Relaxed structures from a DFT study of Mg at the coincidence interface of Ir(111) with Ti-terminated TiN(111)

They can include metastable forms and reference structures, such as a clean host or a free molecule. Learned potentials proposed many of the starting structures, and made any amorphous part.

A periodic cell (Ir95MgN39Ti52), relaxed in r2SCAN with the first 42 atoms held:
187
Lattice="10.8748 0 0 -5.4374 9.4178 0 5.4374 -3.1393 22.7769" pbc="T T T"
N 8.325 -2.415 18.509
N 11.258 -1.698 18.538
N 14.237 -1.001 18.509
N 6.295 -0.256 18.518
N 9.211 0.513 18.538
N 12.149 1.181 18.538
N 10.056 3.412 18.509
N 2.066 4.091 18.518
N 7.945 5.579 18.518
N -0.002 6.277 18.484
N 4.222 1.892 18.575
N 7.121 2.71 18.575
N 4.963 4.812 18.575
Ti 12.946 -2.128 19.702
Ti 5.066 -1.48 19.694
Ti 7.995 -0.733 19.702
Ti 10.873 -0.001 19.678
Ti 2.955 0.66 19.691
Ti 5.984 1.402 19.691
Ti 8.822 2.229 19.691
Ti 11.678 2.857 19.702
Ti 3.658 3.531 19.691
Ti 6.664 4.481 19.691
Ti 9.62 5.127 19.694
Ti 1.621 5.767 19.694
Ti 4.53 6.526 19.691
Ir 9.544 -0.803 21.832
Ir 12.232 -0.751 21.832
Ir 10.843 1.551 21.832
Ir -0.002 6.277 21.841
Ir 4.015 -0.765 21.875
Ir 6.721 -0.771 21.879
Ir 8.104 1.493 21.891
Ir 2.676 1.65 21.891
Ir 9.526 3.86 21.875
Ir 1.407 3.979 21.879
Ir 8.178 6.206 21.879
Ir 2.766 6.319 21.875
Ir 5.526 6.272 21.891
Ir 5.365 1.597 22.014
Ir 6.806 3.848 22.014
Ir 4.136 3.97 22.014
Ir -0.027 1.557 1.378
Ir 2.698 1.57 1.363
Ir 5.457 1.571 1.37
Ir 8.159 1.557 1.363
Ir -1.414 3.92 1.407
Ir 1.323 3.895 1.403
Ir 4.063 3.903 1.363
Ir 6.778 3.947 1.363
Ir 2.738 6.243 1.404
Ir -2.73 6.327 1.398
Ir -0.004 6.289 1.444
Ir 5.44 6.292 1.368
Ir 1.397 8.614 1.397
Ir 4.093 8.621 1.38
Ir -4.082 8.659 1.379
Ir -1.344 8.671 1.402
Ir 1.349 0.795 3.589
Ir 4.078 0.805 3.596
Ir 6.79 0.788 3.595
Ir 9.502 0.78 3.591
Ir -0.027 3.134 3.6
Ir 2.701 3.143 3.58
Ir 5.431 3.138 3.593
Ir 8.14 3.142 3.585
Ir -1.378 5.499 3.608
Ir 1.355 5.483 3.607
Ir 4.084 5.483 3.598
Ir 6.788 5.497 3.595
Ir 0.003 7.85 3.596
Ir 2.729 7.839 3.599
Ir -2.724 7.873 3.599
Ir 5.44 7.85 3.591
Ir 2.724 0.014 5.817
Ir 5.444 0.012 5.805
Ir 8.154 0.015 5.816
Ir 10.868 0.006 5.817
Ir 1.353 2.348 5.806
Ir 4.074 2.352 5.811
Ir 6.789 2.358 5.822
Ir 9.498 2.361 5.812
Ir -0.017 4.703 5.804
Ir 2.708 4.688 5.804
Ir 5.42 4.697 5.826
Ir 8.131 4.717 5.807
Ir -1.368 7.082 5.796
Ir 1.356 7.066 5.793
Ir 4.07 7.064 5.815
Ir 6.777 7.077 5.81
Ir 4.088 -0.776 7.996
Ir 6.844 -0.803 7.997
Ir 9.518 -0.796 8.043
Ir 12.244 -0.757 8.045
Ir 2.703 1.575 8.033
Ir 8.17 1.579 8.036
Ir 10.851 1.573 8.045
Ir 1.335 3.892 8.003
Ir 4.058 3.926 8.021
Ir 9.459 3.945 8.01
Ir 6.777 3.962 8.021
Ir 2.712 6.24 8.009
Ir -0.012 6.294 7.965
Ir 5.417 6.263 8.046
Ir 8.121 6.316 8.005
Mg 5.458 1.577 8.107
Ir 1.287 5.462 10.172
Ir -1.385 5.575 10.171
Ir 0.05 7.849 10.155
Ir 4.144 0.793 10.343
Ir 9.518 0.754 10.349
Ir 2.68 3.106 10.292
Ir -0.097 3.152 10.29
Ir 8.113 3.202 10.29
Ir 4.017 5.45 10.313
Ir 6.773 5.562 10.323
Ir 2.745 7.777 10.291
Ir -2.681 7.936 10.295
Ir 5.459 7.874 10.34
Ir 6.869 0.745 10.373
Ir 1.331 0.812 10.367
Ir 5.433 3.157 10.395
Ti 4.898 -1.415 12.496
Ti 7.927 -0.665 12.503
Ti 10.877 -0.005 12.508
Ti 2.88 0.717 12.485
Ti 5.798 1.482 12.495
Ti 8.799 2.123 12.483
Ti 0.903 2.883 12.492
Ti 3.811 3.643 12.503
Ti 6.694 4.287 12.501
Ti 9.652 4.936 12.493
Ti 1.785 5.872 12.496
Ti 4.639 6.55 12.486
Ti 7.495 7.18 12.493
N 9.603 -1.187 13.649
N 12.537 -0.52 13.649
N 10.488 1.693 13.646
N 0.475 4.598 13.611
N -1.684 6.702 13.612
N 1.219 7.519 13.607
N 4.58 0.244 13.671
N 7.513 0.995 13.681
N 2.548 2.405 13.672
N 5.436 3.14 13.709
N 8.368 3.834 13.664
N 3.373 5.322 13.674
N 6.258 6.002 13.682
Ti 6.265 -0.234 14.844
Ti 2.103 4.105 14.849
Ti 7.948 5.538 14.845
Ti 0.002 6.274 14.808
Ti 11.277 -1.7 14.871
Ti 3.331 -0.984 14.857
Ti 9.207 0.498 14.873
Ti 12.14 1.197 14.869
Ti 4.187 1.919 14.864
Ti 7.112 2.662 14.862
Ti 10.053 3.371 14.852
Ti 5.011 4.825 14.866
Ti 2.928 7.016 14.854
N 12.957 -2.19 16.088
N 5.016 -1.457 16.074
N 7.94 -0.714 16.087
N 10.875 -0.003 16.094
N 2.933 0.707 16.1
N 5.859 1.45 16.113
N 8.791 2.183 16.1
N 11.725 2.894 16.087
N 3.765 3.614 16.113
N 6.688 4.345 16.114
N 9.625 5.067 16.074
N 1.671 5.797 16.074
N 4.585 6.519 16.102
Ti 6.685 -1.928 17.326
Ti 9.606 -1.2 17.318
Ti 12.545 -0.501 17.316
Ti 4.61 0.229 17.341
Ti 7.541 0.976 17.332
Ti 10.47 1.695 17.316
Ti 2.51 2.394 17.332
Ti 8.366 3.874 17.343
Ti 0.425 4.587 17.325
Ti 3.333 5.306 17.342
Ti 6.257 6.042 17.333
Ti 9.198 6.749 17.327
Ti 5.436 3.137 17.38

A periodic cell (Ir95MgN39Ti52), relaxed in r2SCAN with the first 42 atoms held:
187
Lattice="10.8748 0 0 -5.4374 9.4178 0 5.4374 -3.1393 22.7769" pbc="T T T"
N 8.325 -2.415 18.509
N 11.258 -1.698 18.538
N 14.237 -1.001 18.509
N 6.295 -0.256 18.518
N 9.211 0.513 18.538
N 12.149 1.181 18.538
N 10.056 3.412 18.509
N 2.066 4.091 18.518
N 7.945 5.579 18.518
N -0.002 6.277 18.484
N 4.222 1.892 18.575
N 7.121 2.71 18.575
N 4.963 4.812 18.575
Ti 12.946 -2.128 19.702
Ti 5.066 -1.48 19.694
Ti 7.995 -0.733 19.702
Ti 10.873 -0.001 19.678
Ti 2.955 0.66 19.691
Ti 5.984 1.402 19.691
Ti 8.822 2.229 19.691
Ti 11.678 2.857 19.702
Ti 3.658 3.531 19.691
Ti 6.664 4.481 19.691
Ti 9.62 5.127 19.694
Ti 1.621 5.767 19.694
Ti 4.53 6.526 19.691
Ir 9.544 -0.803 21.832
Ir 12.232 -0.751 21.832
Ir 10.843 1.551 21.832
Ir -0.002 6.277 21.841
Ir 4.015 -0.765 21.875
Ir 6.721 -0.771 21.879
Ir 8.104 1.493 21.891
Ir 2.676 1.65 21.891
Ir 9.526 3.86 21.875
Ir 1.407 3.979 21.879
Ir 8.178 6.206 21.879
Ir 2.766 6.319 21.875
Ir 5.526 6.272 21.891
Ir 5.365 1.597 22.014
Ir 6.806 3.848 22.014
Ir 4.136 3.97 22.014
Ir -0.024 1.556 1.375
Ir 2.697 1.564 1.371
Ir 5.463 1.564 1.369
Ir 8.162 1.553 1.363
Ir -1.405 3.92 1.403
Ir 1.317 3.896 1.398
Ir 4.065 3.904 1.371
Ir 6.782 3.942 1.366
Ir 2.738 6.238 1.402
Ir -2.725 6.322 1.399
Ir -0.002 6.276 1.441
Ir 5.443 6.289 1.365
Ir 1.399 8.61 1.396
Ir 4.096 8.616 1.381
Ir -4.08 8.654 1.376
Ir -1.341 8.664 1.405
Ir 1.36 0.793 3.578
Ir 4.079 0.795 3.598
Ir 6.792 0.784 3.582
Ir 9.508 0.769 3.587
Ir -0.022 3.125 3.599
Ir 2.713 3.133 3.596
Ir 5.436 3.132 3.592
Ir 8.139 3.129 3.596
Ir -1.372 5.493 3.608
Ir 1.363 5.478 3.607
Ir 4.091 5.465 3.581
Ir 6.793 5.492 3.595
Ir 2.736 7.831 3.597
Ir 5.44 7.843 3.591
Ir -2.721 7.863 3.599
Ir 0.008 7.851 3.608
Ir 2.714 -0.001 5.808
Ir 5.459 0.005 5.806
Ir 8.168 -0.004 5.801
Ir 10.872 -0.005 5.806
Ir 1.353 2.327 5.808
Ir 4.081 2.34 5.823
Ir 9.51 2.335 5.816
Ir 6.799 2.351 5.811
Ir -0.009 4.692 5.798
Ir 2.722 4.687 5.806
Ir 5.424 4.705 5.816
Ir 8.137 4.714 5.81
Ir -1.366 7.071 5.8
Ir 1.382 7.061 5.804
Ir 4.078 7.054 5.808
Ir 6.769 7.075 5.821
Ir 4.115 -0.766 8.01
Ir 6.812 -0.792 7.991
Ir 12.27 -0.771 8.039
Ir 2.722 1.559 8.042
Ir 5.464 1.569 8.029
Ir 8.138 1.598 8.034
Ir 10.866 1.585 8.034
Ir 1.341 3.883 8.006
Ir 4.077 3.899 8.029
Ir 6.778 3.925 8.03
Ir 9.476 3.93 8.007
Ir 2.708 6.204 8.003
Ir 5.442 6.234 8.037
Ir 0.006 6.272 7.966
Ir 8.131 6.31 8.001
Mg 9.532 -0.806 8.124
Ir 1.3 5.435 10.182
Ir -1.37 5.548 10.158
Ir 0.07 7.799 10.175
Ir 6.868 0.734 10.292
Ir 1.311 0.779 10.334
Ir 4.155 0.756 10.305
Ir -0.092 3.136 10.297
Ir 2.671 3.088 10.308
Ir 5.439 3.13 10.34
Ir 8.135 3.187 10.306
Ir 4.04 5.448 10.293
Ir 6.8 5.542 10.304
Ir -2.665 7.907 10.293
Ir 9.502 0.756 10.398
Ir 2.741 7.739 10.36
Ir 5.506 7.836 10.432
Ti 4.888 -1.402 12.493
Ti 7.927 -0.656 12.51
Ti 10.869 -0.01 12.519
Ti 2.876 0.735 12.476
Ti 5.807 1.476 12.483
Ti 8.812 2.125 12.489
Ti 0.902 2.893 12.495
Ti 3.813 3.648 12.488
Ti 6.687 4.287 12.489
Ti 9.641 4.945 12.496
Ti 1.763 5.884 12.508
Ti 4.613 6.556 12.504
Ti 7.477 7.19 12.5
N 0.466 4.604 13.614
N -1.69 6.709 13.609
N 1.21 7.528 13.616
N 9.595 -1.183 13.664
N 12.534 -0.514 13.65
N 4.574 0.258 13.665
N 7.51 1.004 13.678
N 10.491 1.699 13.653
N 2.545 2.415 13.675
N 5.434 3.138 13.697
N 8.363 3.839 13.665
N 3.36 5.323 13.671
N 6.248 6.004 13.676
Ti 6.258 -0.229 14.848
Ti 2.1 4.11 14.845
Ti 7.938 5.541 14.844
Ti -0.008 6.281 14.813
Ti 11.277 -1.698 14.876
Ti 3.329 -0.977 14.851
Ti 9.201 0.502 14.877
Ti 12.143 1.199 14.871
Ti 4.186 1.926 14.857
Ti 7.109 2.669 14.859
Ti 10.053 3.378 14.856
Ti 5.006 4.826 14.862
Ti 2.92 7.021 14.863
N 12.956 -2.186 16.088
N 5.012 -1.452 16.076
N 7.936 -0.71 16.09
N 10.873 0 16.096
N 2.933 0.711 16.099
N 5.856 1.454 16.111
N 8.789 2.188 16.1
N 11.724 2.897 16.088
N 3.764 3.616 16.112
N 6.683 4.347 16.112
N 9.621 5.071 16.075
N 1.666 5.799 16.077
N 4.582 6.519 16.102
Ti 6.683 -1.927 17.327
Ti 9.604 -1.199 17.318
Ti 12.544 -0.5 17.318
Ti 4.608 0.231 17.34
Ti 7.541 0.977 17.333
Ti 10.469 1.696 17.318
Ti 2.509 2.396 17.331
Ti 8.366 3.876 17.341
Ti 0.425 4.589 17.326
Ti 3.332 5.306 17.343
Ti 6.256 6.042 17.332
Ti 9.196 6.75 17.326
Ti 5.436 3.138 17.376

A periodic cell (Ir95MgN39Ti52), relaxed in r2SCAN with the first 42 atoms held:
187
Lattice="10.8748 0 0 -5.4374 9.4178 0 5.4374 -3.1393 22.7769" pbc="T T T"
N 8.325 -2.415 18.509
N 11.258 -1.698 18.538
N 14.237 -1.001 18.509
N 6.295 -0.256 18.518
N 9.211 0.513 18.538
N 12.149 1.181 18.538
N 10.056 3.412 18.509
N 2.066 4.091 18.518
N 7.945 5.579 18.518
N -0.002 6.277 18.484
N 4.222 1.892 18.575
N 7.121 2.71 18.575
N 4.963 4.812 18.575
Ti 12.946 -2.128 19.702
Ti 5.066 -1.48 19.694
Ti 7.995 -0.733 19.702
Ti 10.873 -0.001 19.678
Ti 2.955 0.66 19.691
Ti 5.984 1.402 19.691
Ti 8.822 2.229 19.691
Ti 11.678 2.857 19.702
Ti 3.658 3.531 19.691
Ti 6.664 4.481 19.691
Ti 9.62 5.127 19.694
Ti 1.621 5.767 19.694
Ti 4.53 6.526 19.691
Ir 9.544 -0.803 21.832
Ir 12.232 -0.751 21.832
Ir 10.843 1.551 21.832
Ir -0.002 6.277 21.841
Ir 4.015 -0.765 21.875
Ir 6.721 -0.771 21.879
Ir 8.104 1.493 21.891
Ir 2.676 1.65 21.891
Ir 9.526 3.86 21.875
Ir 1.407 3.979 21.879
Ir 8.178 6.206 21.879
Ir 2.766 6.319 21.875
Ir 5.526 6.272 21.891
Ir 5.365 1.597 22.014
Ir 6.806 3.848 22.014
Ir 4.136 3.97 22.014
Ir -0.025 1.555 1.376
Ir 2.7 1.567 1.37
Ir 5.458 1.567 1.363
Ir 8.161 1.552 1.365
Ir -1.399 3.918 1.41
Ir 1.319 3.895 1.396
Ir 4.064 3.9 1.362
Ir 6.775 3.939 1.37
Ir 2.738 6.24 1.404
Ir -2.724 6.329 1.403
Ir 0 6.278 1.442
Ir 5.441 6.29 1.368
Ir 1.398 8.611 1.399
Ir 4.096 8.618 1.379
Ir -4.08 8.656 1.377
Ir -1.34 8.668 1.402
Ir 1.354 0.792 3.589
Ir 4.075 0.801 3.596
Ir 6.796 0.782 3.596
Ir 9.508 0.774 3.591
Ir -0.032 3.134 3.586
Ir 2.715 3.132 3.595
Ir 5.442 3.142 3.576
Ir 8.137 3.132 3.596
Ir -1.373 5.495 3.611
Ir 1.363 5.477 3.609
Ir 4.086 5.478 3.597
Ir 6.793 5.495 3.596
Ir 2.733 7.832 3.598
Ir 5.442 7.846 3.591
Ir -2.719 7.857 3.59
Ir 0.006 7.857 3.609
Ir 2.717 0.003 5.81
Ir 5.443 0.013 5.818
Ir 8.169 0.003 5.811
Ir 10.883 0.004 5.821
Ir 1.352 2.34 5.799
Ir 4.078 2.343 5.818
Ir 6.792 2.361 5.813
Ir 9.511 2.355 5.806
Ir -0.011 4.691 5.797
Ir 2.715 4.671 5.819
Ir 5.428 4.699 5.815
Ir 8.135 4.719 5.815
Ir -1.371 7.078 5.797
Ir 1.368 7.057 5.8
Ir 4.078 7.056 5.816
Ir 6.787 7.076 5.807
Ir 4.133 -0.79 8
Ir 6.833 -0.787 8.005
Ir 9.528 -0.807 8.044
Ir 12.219 -0.792 8.034
Ir 5.479 1.57 8.028
Ir 8.145 1.578 8.041
Ir 10.818 1.567 8.037
Ir 1.323 3.902 7.996
Ir 4.084 3.91 8.02
Ir 6.769 3.928 8.029
Ir 9.478 3.933 8.009
Ir 2.716 6.217 8.014
Ir -0.002 6.271 7.968
Ir 5.425 6.257 8.042
Ir 8.133 6.321 8.002
Mg 2.72 1.542 8.121
Ir 1.299 5.441 10.183
Ir -1.376 5.566 10.167
Ir 0.07 7.813 10.177
Ir 6.862 0.761 10.317
Ir -0.074 3.134 10.282
Ir 5.423 3.129 10.333
Ir 8.132 3.203 10.299
Ir 4.02 5.432 10.313
Ir 6.782 5.556 10.305
Ir 2.752 7.767 10.28
Ir -2.675 7.942 10.279
Ir 9.512 0.745 10.351
Ir 1.303 0.795 10.396
Ir 4.188 0.756 10.368
Ir 2.677 3.079 10.373
Ir 5.457 7.861 10.355
Ti 4.89 -1.402 12.496
Ti 7.919 -0.666 12.496
Ti 10.879 -0.001 12.507
Ti 2.871 0.749 12.485
Ti 5.808 1.473 12.502
Ti 8.794 2.123 12.481
Ti 0.895 2.884 12.512
Ti 3.815 3.649 12.5
Ti 6.689 4.287 12.487
Ti 9.648 4.935 12.49
Ti 1.775 5.883 12.498
Ti 4.633 6.554 12.483
Ti 7.49 7.186 12.488
N 9.598 -1.185 13.647
N 0.471 4.603 13.615
N -1.687 6.707 13.608
N 1.213 7.524 13.611
N 12.534 -0.519 13.651
N 4.576 0.255 13.672
N 7.509 0.995 13.678
N 10.482 1.694 13.651
N 2.542 2.419 13.69
N 5.436 3.138 13.702
N 8.364 3.837 13.662
N 3.366 5.326 13.673
N 6.255 6.003 13.673
Ti 7.943 5.541 14.84
Ti -0.004 6.278 14.807
Ti 11.276 -1.7 14.87
Ti 3.328 -0.977 14.853
Ti 6.264 -0.235 14.85
Ti 9.2 0.499 14.866
Ti 12.14 1.195 14.872
Ti 4.185 1.927 14.866
Ti 7.111 2.667 14.858
Ti 10.049 3.375 14.857
Ti 2.1 4.111 14.851
Ti 5.011 4.828 14.863
Ti 2.924 7.021 14.857
N 12.956 -2.187 16.086
N 5.013 -1.454 16.075
N 7.94 -0.712 16.088
N 10.873 -0.002 16.093
N 2.932 0.709 16.102
N 5.858 1.452 16.113
N 8.79 2.184 16.099
N 11.723 2.896 16.089
N 3.765 3.617 16.115
N 6.686 4.346 16.111
N 9.622 5.07 16.074
N 1.668 5.801 16.076
N 4.585 6.519 16.1
Ti 6.684 -1.928 17.325
Ti 9.605 -1.199 17.317
Ti 12.545 -0.501 17.318
Ti 4.609 0.231 17.343
Ti 7.542 0.976 17.331
Ti 10.47 1.696 17.317
Ti 2.508 2.395 17.332
Ti 8.365 3.876 17.34
Ti 0.425 4.588 17.326
Ti 3.334 5.307 17.341
Ti 6.256 6.042 17.331
Ti 9.197 6.75 17.324
Ti 5.436 3.137 17.378

A periodic cell (Ir95MgN39Ti52), relaxed in r2SCAN with the first 42 atoms held:
187
Lattice="10.8748 0 0 -5.4374 9.4178 0 5.4374 -3.1393 22.7769" pbc="T T T"
N 8.325 -2.415 18.509
N 11.258 -1.698 18.538
N 14.237 -1.001 18.509
N 6.295 -0.256 18.518
N 9.211 0.513 18.538
N 12.149 1.181 18.538
N 10.056 3.412 18.509
N 2.066 4.091 18.518
N 7.945 5.579 18.518
N -0.002 6.277 18.484
N 4.222 1.892 18.575
N 7.121 2.71 18.575
N 4.963 4.812 18.575
Ti 12.946 -2.128 19.702
Ti 5.066 -1.48 19.694
Ti 7.995 -0.733 19.702
Ti 10.873 -0.001 19.678
Ti 2.955 0.66 19.691
Ti 5.984 1.402 19.691
Ti 8.822 2.229 19.691
Ti 11.678 2.857 19.702
Ti 3.658 3.531 19.691
Ti 6.664 4.481 19.691
Ti 9.62 5.127 19.694
Ti 1.621 5.767 19.694
Ti 4.53 6.526 19.691
Ir 9.544 -0.803 21.832
Ir 12.232 -0.751 21.832
Ir 10.843 1.551 21.832
Ir -0.002 6.277 21.841
Ir 4.015 -0.765 21.875
Ir 6.721 -0.771 21.879
Ir 8.104 1.493 21.891
Ir 2.676 1.65 21.891
Ir 9.526 3.86 21.875
Ir 1.407 3.979 21.879
Ir 8.178 6.206 21.879
Ir 2.766 6.319 21.875
Ir 5.526 6.272 21.891
Ir 5.365 1.597 22.014
Ir 6.806 3.848 22.014
Ir 4.136 3.97 22.014
Ir -0.017 1.554 1.384
Ir 2.705 1.568 1.365
Ir 5.46 1.569 1.363
Ir 8.159 1.551 1.371
Ir -1.402 3.927 1.409
Ir 1.323 3.896 1.399
Ir 4.066 3.9 1.366
Ir 6.78 3.942 1.365
Ir 2.741 6.239 1.405
Ir -2.723 6.322 1.397
Ir 0.001 6.276 1.44
Ir 5.445 6.289 1.368
Ir 1.401 8.609 1.397
Ir 4.098 8.615 1.38
Ir -4.077 8.655 1.377
Ir -1.338 8.668 1.407
Ir 1.349 0.795 3.579
Ir 4.085 0.794 3.6
Ir 6.811 0.786 3.581
Ir 9.512 0.773 3.592
Ir -0.018 3.128 3.6
Ir 2.72 3.132 3.596
Ir 5.438 3.133 3.594
Ir 8.14 3.131 3.599
Ir -1.37 5.483 3.598
Ir 1.364 5.481 3.61
Ir 4.092 5.478 3.596
Ir 6.797 5.494 3.594
Ir 2.734 7.834 3.6
Ir 5.448 7.844 3.59
Ir -2.713 7.867 3.596
Ir 0.007 7.857 3.609
Ir 2.721 -0.002 5.804
Ir 5.456 0.002 5.817
Ir 8.167 0.003 5.811
Ir 10.882 -0.002 5.812
Ir 1.359 2.329 5.807
Ir 4.084 2.327 5.83
Ir 6.801 2.351 5.818
Ir 9.513 2.351 5.817
Ir -0.011 4.7 5.796
Ir 2.72 4.684 5.812
Ir 5.433 4.704 5.82
Ir 8.146 4.72 5.806
Ir -1.358 7.065 5.794
Ir 1.365 7.064 5.806
Ir 4.083 7.058 5.814
Ir 6.799 7.077 5.815
Ir 6.869 -0.788 8.006
Ir 9.532 -0.807 8.043
Ir 12.22 -0.772 8.034
Ir 2.722 1.584 8.041
Ir 5.471 1.598 8.029
Ir 8.148 1.576 8.043
Ir 10.862 1.561 8.04
Ir 1.342 3.881 8.002
Ir 4.081 3.886 8.035
Ir 6.782 3.933 8.031
Ir 9.479 3.948 8.007
Ir 2.725 6.232 8.007
Ir 0.023 6.252 7.969
Ir 5.439 6.266 8.046
Ir 8.124 6.286 7.995
Mg 4.109 -0.775 8.052
Ir 1.325 5.438 10.172
Ir -1.356 5.585 10.164
Ir 0.103 7.813 10.221
Ir 9.527 0.75 10.346
Ir 1.356 0.79 10.34
Ir 6.856 0.763 10.299
Ir -0.077 3.145 10.285
Ir 2.682 3.101 10.317
Ir 8.142 3.211 10.299
Ir 4.045 5.441 10.295
Ir 6.8 5.561 10.314
Ir 2.781 7.764 10.295
Ir -2.638 7.926 10.308
Ir 4.17 0.766 10.366
Ir 5.447 3.144 10.354
Ir 5.482 7.863 10.366
Ti 4.866 -1.391 12.495
Ti 7.909 -0.666 12.493
Ti 10.866 -0.006 12.508
Ti 2.87 0.73 12.5
Ti 5.807 1.478 12.499
Ti 8.798 2.125 12.479
Ti 0.902 2.89 12.493
Ti 3.814 3.652 12.494
Ti 6.688 4.288 12.493
Ti 9.635 4.937 12.49
Ti 1.763 5.883 12.496
Ti 4.623 6.554 12.488
Ti 7.479 7.192 12.479
N 9.591 -1.183 13.646
N 10.484 1.697 13.645
N 0.463 4.604 13.608
N -1.696 6.704 13.611
N 1.204 7.524 13.612
N 12.526 -0.514 13.65
N 4.571 0.261 13.68
N 7.506 0.997 13.675
N 2.543 2.417 13.68
N 5.433 3.139 13.704
N 8.36 3.835 13.665
N 3.361 5.328 13.666
N 6.253 6.007 13.675
Ti 6.258 -0.233 14.847
Ti 2.098 4.113 14.844
Ti 7.936 5.538 14.845
Ti -0.008 6.279 14.807
Ti 11.274 -1.697 14.867
Ti 3.325 -0.981 14.854
Ti 9.197 0.5 14.866
Ti 12.136 1.2 14.873
Ti 4.184 1.928 14.868
Ti 7.11 2.666 14.86
Ti 10.049 3.375 14.85
Ti 5.005 4.827 14.862
Ti 2.925 7.021 14.859
N 12.953 -2.187 16.087
N 5.011 -1.454 16.076
N 7.936 -0.712 16.087
N 10.87 -0.001 16.092
N 2.93 0.71 16.101
N 5.856 1.453 16.113
N 8.789 2.185 16.098
N 11.722 2.897 16.087
N 3.762 3.619 16.113
N 6.684 4.346 16.112
N 9.62 5.07 16.073
N 1.665 5.801 16.073
N 4.582 6.52 16.099
Ti 6.682 -1.928 17.324
Ti 9.604 -1.199 17.317
Ti 12.544 -0.5 17.317
Ti 4.607 0.23 17.342
Ti 7.541 0.976 17.331
Ti 10.467 1.695 17.316
Ti 2.508 2.396 17.333
Ti 8.366 3.876 17.341
Ti 0.424 4.587 17.324
Ti 3.332 5.306 17.341
Ti 6.254 6.043 17.329
Ti 9.196 6.751 17.326
Ti 5.436 3.139 17.378
